Computed values

At the r²SCAN level, tetragonal BaPt₂Ga₂ [I4/mmm, #139] shows a width of the hyperbolic range of photon energy of 0.00 eV, a chroma C* of 11, a lightness L* of 80, a redness a* of 1, a yellowness b* of 11 and a least plasma energy over polarisations of 3.56 eV. At the r2SCAN+rVV10 level, hexagonal LuHg₃ [P6₃/mmc, #194] shows a width of the hyperbolic range of photon energy of 0.00 eV, a chroma C* of 6, a lightness L* of 87, a redness a* of 3, a yellowness b* of 5 and a least plasma energy over polarisations of 5.78 eV. At the r²SCAN level, D019 Mg₃Sn shows a width of the hyperbolic range of photon energy of 0.00 eV, a chroma C* of 2, a lightness L* of 90, a redness a* of 1, a yellowness b* of -1 and a least plasma energy over polarisations of 5.82 eV. At the r2SCAN+rVV10 level, monoclinic Th₅IrTe₄ [C2/m, #12] shows a width of the hyperbolic range of photon energy of 0.00 eV, a chroma C* of 13, a lightness L* of 63, a redness a* of 9, a yellowness b* of 9 and a least plasma energy over polarisations of 1.95 eV. According to r²SCAN, tetragonal Nb₄WRe₂Ru [I4/mmm, #139] has a width of the hyperbolic range of photon energy of 0.00 eV, a chroma C* of 4, a lightness L* of 83, a redness a* of -1, a yellowness b* of 4 and a least plasma energy over polarisations of 4.89 eV. According to r²SCAN, monoclinic Ca₂Pd₂Al [C2/c, #15] has a width of the hyperbolic range of photon energy of 0.00 eV, a chroma C* of 10, a lightness L* of 85, a redness a* of -3, a yellowness b* of 10 and a least plasma energy over polarisations of 2.25 eV. At the r2SCAN+rVV10 level, trigonal Ca₅Hf₂Ta₂N₈ [P3̄m1, #164] shows a width of the hyperbolic range of photon energy of 0.00 eV, a chroma C* of 17, a lightness L* of 48, a redness a* of 5, a yellowness b* of -16 and a least plasma energy over polarisations of 1.05 eV. According to r²SCAN, tetragonal Y₂ScSi₂ [P4/mbm, #127] has a width of the hyperbolic range of photon energy of 0.00 eV, a chroma C* of 2, a lightness L* of 74, a redness a* of 0.00, a yellowness b* of -2 and a least plasma energy over polarisations of 2.13 eV. At the r²SCAN level, orthorhombic TiCoP [Pnma, #62] shows a width of the hyperbolic range of photon energy of 0.00 eV, a chroma C* of 2, a lightness L* of 77, a redness a* of 2, a yellowness b* of -1 and a share of sunlight that a flat surface absorbs of 44 %. According to r²SCAN, cubic ScMgPt₂ [Fm3̄m, #225] has a width of the hyperbolic range of photon energy of 0.00 eV, a chroma C* of 29, a lightness L* of 84, a redness a* of 5, a yellowness b* of 29 and a least plasma energy over polarisations of 7.57 eV. According to r²SCAN, BaPd2Al2 [I4/mmm] has a width of the hyperbolic range of photon energy of 0.00 eV, a chroma C* of 23, a lightness L* of 85, a redness a* of -3, a yellowness b* of 23 and a least plasma energy over polarisations of 4.68 eV. At the r²SCAN level, trigonal MgPd₂Al₂ [P3̄m1, #164] shows a width of the hyperbolic range of photon energy of 0.00 eV, a chroma C* of 15, a lightness L* of 77, a redness a* of 13, a yellowness b* of 9 and a least plasma energy over polarisations of 6.70 eV. At the r²SCAN level, hexagonal YCuSn [P6₃mc, #186] shows a width of the hyperbolic range of photon energy of 0.06 eV, a chroma C* of 9, a lightness L* of 80, a redness a* of 0.00, a yellowness b* of 9 and a least plasma energy over polarisations of 1.28 eV. According to r²SCAN, CsBaSn4 [F-43m] has a width of the hyperbolic range of photon energy of 0.00 eV, a chroma C* of 16, a lightness L* of 83, a redness a* of 1, a yellowness b* of 16 and a least plasma energy over polarisations of 5.82 eV. According to r²SCAN, tetragonal ScCo₂Ge₂ [I4/mmm, #139] has a width of the hyperbolic range of photon energy of 0.00 eV, a chroma C* of 5, a lightness L* of 71, a redness a* of 4, a yellowness b* of -3 and a least plasma energy over polarisations of 3.10 eV. At the r²SCAN level, cubic LiPtSb [F4̄3m, #216] shows a width of the hyperbolic range of photon energy of 0.00 eV, a chroma C* of 30, a lightness L* of 89, a redness a* of -1, a yellowness b* of 30 and a least plasma energy over polarisations of 7.18 eV.